Computed values

r2SCAN meta-GGA run on Ag2Zn2Ga (P4/mbm) finished: resistivity–mean free path product along the worst axis = 13.6 ×10⁻¹⁶ Ω m²
r2SCAN meta-GGA run on orthorhombic IrIn2Sn (No. 63) finished: resistivity–mean free path product along the worst axis = 23.9 ×10⁻¹⁶ Ω m²
r2SCAN meta-GGA run on monoclinic Y3Ir7Si4 (No. 12) finished: resistivity–mean free path product along the worst axis = 52.8 ×10⁻¹⁶ Ω m²
r2SCAN meta-GGA run on monoclinic Tb2Rh3Si5 (No. 15) finished: resistivity–mean free path product along the worst axis = 44.4 ×10⁻¹⁶ Ω m²
r2SCAN meta-GGA run on monoclinic Cu3Au2 (No. 12) finished: resistivity–mean free path product along the worst axis = 9.36 ×10⁻¹⁶ Ω m²
r2SCAN meta-GGA run on orthorhombic IrAgZn6 (No. 25) finished: resistivity–mean free path product along the worst axis = 22.1 ×10⁻¹⁶ Ω m²
r2SCAN meta-GGA run on hexagonal Nb4AuInC2 (No. 187) finished: resistivity–mean free path product along the worst axis = 40.2 ×10⁻¹⁶ Ω m²
r2SCAN meta-GGA run on CaZn2Si2 (I4/mmm) finished: resistivity–mean free path product along the worst axis = 33.1 ×10⁻¹⁶ Ω m²
r2SCAN meta-GGA run on orthorhombic CrFeB (No. 69) finished: resistivity–mean free path product along the worst axis = 50.6 ×10⁻¹⁶ Ω m²
r2SCAN meta-GGA run on orthorhombic Sc3Ga5 (No. 62) finished: resistivity–mean free path product along the worst axis = 27.2 ×10⁻¹⁶ Ω m²
r2SCAN meta-GGA run on LaFeNi (Imma) finished: resistivity–mean free path product along the worst axis = 31.2 ×10⁻¹⁶ Ω m²
r2SCAN meta-GGA run on tetragonal MgHf8 (No. 139) finished: resistivity–mean free path product along the worst axis = 29.3 ×10⁻¹⁶ Ω m²
r2SCAN meta-GGA run on tetragonal CaPt4Sn2 (No. 136) finished: resistivity–mean free path product along the worst axis = 30.1 ×10⁻¹⁶ Ω m²
r2SCAN meta-GGA run on SrMg4Ga4 (P42/nmc) finished: resistivity–mean free path product along the worst axis = 62.8 ×10⁻¹⁶ Ω m²
r2SCAN+rVV10 run on tetragonal CuAuTe2 (No. 122) finished: resistivity–mean free path product along the worst axis = 14.8 ×10⁻¹⁶ Ω m²
r2SCAN meta-GGA run on Ba9Nb10O30 (P-1) finished: resistivity–mean free path product along the worst axis = 22.4 ×10⁻¹⁶ Ω m²
r2SCAN meta-GGA run on orthorhombic PdCu5Zn2 (No. 55) finished: resistivity–mean free path product along the worst axis = 11.4 ×10⁻¹⁶ Ω m²
r2SCAN meta-GGA run on orthorhombic Ti3Ta2Mn3 (No. 71) finished: resistivity–mean free path product along the worst axis = 15.8 ×10⁻¹⁶ Ω m², spin polarization of the current = -16 %
r2SCAN meta-GGA run on tetragonal SrNi2AsP (No. 107) finished: resistivity–mean free path product along the worst axis = 27.1 ×10⁻¹⁶ Ω m²
r2SCAN meta-GGA run on tetragonal Cu3Au12In (No. 123) finished: resistivity–mean free path product along the worst axis = 11.7 ×10⁻¹⁶ Ω m²
r2SCAN meta-GGA run on trigonal Ba2Pd4AlSn (No. 164) finished: resistivity–mean free path product along the worst axis = 173 ×10⁻¹⁶ Ω m²
r2SCAN meta-GGA run on rhombohedral NiAgSn6 (No. 148) finished: resistivity–mean free path product along the worst axis = 16.2 ×10⁻¹⁶ Ω m²
r2SCAN+rVV10 run on orthorhombic YGeBi (No. 63) finished: resistivity–mean free path product along the worst axis = 57.7 ×10⁻¹⁶ Ω m²
r2SCAN meta-GGA run on orthorhombic Fe3Co (No. 51) finished: resistivity–mean free path product along the worst axis = 12.1 ×10⁻¹⁶ Ω m², spin polarization of the current = 68 %